Calculated properties

Task: estimate the r2SCAN+rVV10 result for trigonal BaMg2P2(0001) with a rhombohedral MoS2(0001) overlayer.
Answer: work of separation 0.481 J/m², shortest distance across 2.79 Å and interface dipole 1.00 eV